monoclinic C5H8F4N2O (No. 15), +1.5% biaxial strain in the (001) plane; r2SCAN+D3(BJ) (remark: doubtful); CBM effective mass: 2.65 mₑ